## 4H-SiC (No. 186), V_C–Ge_Si center, 4H polytype, charge -1, spin 1/2, on the hexagonal site of C and the hexagonal site of Si, about C1 symmetry, nucleus: C with 4 Si at 1.87 to 1.91 Å, 4.74 Å from the atom with the most spin
DD-PBE0 on HSE06 geometries results
¹³C isotropic hyperfine parameter a_iso: 22.6 MHz
anisotropic ¹³C HFC A_aniso (A∥ = A_iso + 2A_aniso): 4.00 MHz
∫(ρ↑ − ρ↓) dV over the atom's Voronoi cell: 0.038 electrons

## C (No. 227), H_i–N_C center, charge +1, spin 1/2, about C3v symmetry, nucleus: C with 4 C at 1.48 to 1.55 Å, 1.48 Å from the atom with the most spin, mean of 3 alike
DD-PBE0 on HSE06 geometries results
¹³C isotropic hyperfine parameter a_iso: -17.2 MHz
anisotropic ¹³C HFC A_aniso (A∥ = A_iso + 2A_aniso): 2.20 MHz
∫(ρ↑ − ρ↓) dV over the atom's Voronoi cell: 0.005 electrons